Compound  Symmetry  Case  Method  Remark  Result  measured
FeRh2In  P4/mmm  spins 120° spiral  DFT (LDA)  -  near-Fermi-level density of states (DOS, window half-width ≈ 0.4 eV) 0.965 states/eV per atom; largest single-site spin moment (m_max) 3.192 μB; energy relative to the FM-initialized state -46.36 meV per Fe atom  -
Ba6Re2N6O  R-3  -  DFT (r2SCAN)  -  near-Fermi-level density of states (DOS, window half-width ≈ 0.4 eV) 0.480 states/eV per atom; spin polarization ratio near the Fermi energy -10.59 %; largest single-site spin moment (m_max) 0.030 μB  -
Ni₃Co₂Si₁₀  Immm  ε_biax = +1.2% in the (001) plane  DFT (r2SCAN)  -  near-Fermi-level density of states (DOS, window half-width ≈ 0.4 eV) 0.156 states/eV per atom; strain energy per atom 3.939 meV per atom; average in-plane stress (tensile positive) 4.071 GPa  -
Ta4IrPt3Al4  Amm2  at 10 GPa  DFT (LDA)  -  near-Fermi-level density of states (DOS, window half-width ≈ 0.4 eV) 0.572 states/eV per atom  -
ZnIrCrTi  F-43m  parallel magnetic moments  DFT (LDA)  -  near-Fermi-level density of states (DOS, window half-width ≈ 0.4 eV) 0.445 states/eV per atom; spin polarization ratio near the Fermi energy -61.49 %; largest single-site spin moment (m_max) 2.820 μB  -
Au₆TiZr₂Hf₃  Cmm2  -  DFT (r2SCAN)  -  near-Fermi-level density of states (DOS, window half-width ≈ 0.4 eV) 0.487 states/eV per atom  -
Ti2Ta2CoAl7  Imm2  -  DFT (PBEsol)  -  near-Fermi-level density of states (DOS, window half-width ≈ 0.4 eV) 0.592 states/eV per atom; spin polarization ratio near the Fermi energy -2.09 %; largest single-site spin moment (m_max) 0.464 μB  -
Bi₂Ni₈P  Immm  -  AM05  -  near-Fermi-level density of states (DOS, window half-width ≈ 0.4 eV) 0.872 states/eV per atom  -
Ag₂RbCsBr₆  P4/mmm  P4/mmm-ordered, unlike-pair fraction 33%  hybrid DFT (HSE06)  -  near-Fermi-level density of states (DOS, window half-width ≈ 0.4 eV) 0.187 states/eV per atom  -
BiHfBa₂O₆  C2/m  -  DFT (PBEsol)  -  near-Fermi-level density of states (DOS, window half-width ≈ 0.4 eV) 0.198 states/eV per atom  -
InSb  Pmna  +3% uniaxial deformation along [001], cell otherwise fixed  DFT (r2SCAN)  -  near-Fermi-level density of states (DOS, window half-width ≈ 0.4 eV) 0.529 states/eV per atom; σ (uniaxial, tension positive) 2.610 GPa  -
Yb4SiSe3  Fmmm  -  DFT (r2SCAN)  doubtful: the average over energy may be far from the value at the Fermi level itself, and can even change the other way  near-Fermi-level density of states (DOS, window half-width ≈ 0.4 eV) 6.167 states/eV per atom  -
NaLaNiCuAs2  P-6m2  +1.6% biaxial strain in the (0001) plane  r2SCAN+SOC  -  near-Fermi-level density of states (DOS, window half-width ≈ 0.4 eV) 0.548 states/eV per atom  -
Pt₈SbP₂  C2/m  -  DFT (PBEsol)  -  near-Fermi-level density of states (DOS, window half-width ≈ 0.4 eV) 0.420 states/eV per atom  -
NbTa₂Ge₃C₆  P3m1  -  DFT (PBEsol)  -  near-Fermi-level density of states (DOS, window half-width ≈ 0.4 eV) 0.341 states/eV per atom; arithmetic mean of the Voigt and Reuss shear moduli 72.63 GPa; polycrystalline Young's modulus (Hill) 193.3 GPa; c11 343.0 GPa; c12 109.1 GPa; c13 111.3 GPa  -
C4N5S3  P-1  +2% uniaxial strain along [010]  r2SCAN+D4  -  near-Fermi-level density of states (DOS, window half-width ≈ 0.4 eV) 0.181 states/eV per atom; strain energy per atom 0.386 meV per atom; σ (uniaxial, tension positive) 0.460 GPa  -
Ga₄Ag₄SeSTe₆  Pm  -  BEEF-vdW  -  near-Fermi-level density of states (DOS, window half-width ≈ 0.4 eV) 0.441 states/eV per atom  -
CrNb₅N₆  C2/m  -  DFT (r2SCAN)  not the ground state  near-Fermi-level density of states (DOS, window half-width ≈ 0.4 eV) 0.434 states/eV per atom; spin polarization ratio near the Fermi energy 11.85 %; largest single-site spin moment (m_max) 2.714 μB  -
Lu₆As₂Sb₃Bi  C2/m  -  BEEF-vdW  -  near-Fermi-level density of states (DOS, window half-width ≈ 0.4 eV) 0.147 states/eV per atom  -
Ta8Ni3Pt  Ibam  -  DFT (r2SCAN)  -  near-Fermi-level density of states (DOS, window half-width ≈ 0.4 eV) 0.793 states/eV per atom; energy relative to the ordered P422 structure -2.869 meV per atom  -
Rh₂USi₂  Fmmm  -  TM  -  near-Fermi-level density of states (DOS, window half-width ≈ 0.4 eV) 0.928 states/eV per atom; largest single-site spin moment (m_max) 1.925 μB  Rh2USi2 (ThCr2Si2 type, I4/mmm): ordered moment 2 μB (for U)
Ba4CoCuSi6  Fmm2  -  hybrid DFT (HSE06)  -  near-Fermi-level density of states (DOS, window half-width ≈ 0.4 eV) 0.238 states/eV per atom; spin polarization ratio near the Fermi energy -14.21 %; largest single-site spin moment (m_max) 2.022 μB  -
FePdPt2Ni4  P-4m2  -  DFT (r2SCAN)  -  near-Fermi-level density of states (DOS, window half-width ≈ 0.4 eV) 0.828 states/eV per atom; spin polarization ratio near the Fermi energy -65.95 %; largest single-site spin moment (m_max) 3.222 μB  -
Ti₈Si₂C₃N  Cm  -  TASK  -  near-Fermi-level density of states (DOS, window half-width ≈ 0.4 eV) 0.407 states/eV per atom  -